formula; symmetry; case; method; lowest ω_opt(Γ) (< 0 if imaginary) [cm⁻¹]
Ir1 Pt3 Si2; P-4m2; -; HSE12s; 96.19
PbO2; Pnnm; at 4.5 GPa; LDA; 89.29